{"compound": "AlCl3", "space_group": "R-3, rhombohedral", "system": "at 4.5 GPa", "method": "rVV10", "lowest q = 0 optical phonon frequency ν_opt (minus sign if imaginary) [cm-1]": 132.0}
{"compound": "CdHOBr", "space_group": "P63mc, hexagonal", "system": "+4.5% (0001) biaxial strain, out-of-plane dimension fixed", "method": "r2SCAN", "strain energy [meV/atom]": 25.05, "direction-averaged in-plane stress σ_ip (positive for tension) [GPa]": 4.906}
{"compound": "YCrF6", "space_group": "R-3, rhombohedral", "method": "HSE06", "calculated energy band gap [eV]": 5.8}
{"compound": "NaScSTe", "space_group": "Cc, monoclinic", "method": "r2SCAN", "remark": "without LO-TO splitting", "highest phonon wavenumber at q = 0 (without LO–TO splitting) [cm-1]": 312}
{"compound": "MnZn3Te4", "space_group": "P-42m, tetragonal", "method": "r2SCAN", "atomic volume [Å³ per atom]": 29}
{"compound": "NbRhAl2", "space_group": "P4/mmm, tetragonal", "method": "MACE-MPA-0 (machine-learned potential)", "lowest q = 0 optical phonon frequency ν_opt (minus sign if imaginary) [cm-1]": 119.9}
{"compound": "Hf3ZrCN3", "space_group": "Pmmm, orthorhombic", "method": "PBEsol", "Debye temperature derived from elastic moduli [K]": 562.3}
{"compound": "V5Mo", "space_group": "P-3m1, trigonal", "system": "-1.2% biaxial strain parallel to (0001)", "method": "LDA", "N(E) within ~0.2 eV of E_F [states/eV per atom]": 1.468}
{"compound": "Y6AlGaC2", "space_group": "Fm-3m, cubic", "method": "HSE06", "atomic volume [Å³ per atom]": 23}
{"compound": "SrOs2O6", "space_group": "P-31m, trigonal", "system": "+1.5% (0001) biaxial strain, out-of-plane dimension fixed", "method": "r2SCAN", "remark": "without LO-TO splitting", "highest phonon wavenumber at q = 0 (without LO–TO splitting) [cm-1]": 668}
{"compound": "Sr4SbBiO", "space_group": "I4mm, tetragonal", "method": "r2SCAN", "remark": "without LO-TO splitting", "highest phonon wavenumber at q = 0 (without LO–TO splitting) [cm-1]": 283}
{"compound": "BaCu3O4", "space_group": "Cmmm, orthorhombic", "method": "HSE06", "remark": "doubtful", "maximum spin magnetic moment on a single atom [μB]": 0.647}